Computed values

With r2SCAN+rVV10, we obtain for clinopyroxene-type lithium metavanadate a magnetic moment of 0.00 μB per atom.

With r2SCAN meta-GGA, we obtain for Au1 La1 Pd4 (space group F-43m, No. 216) a bulk modulus of 134 GPa.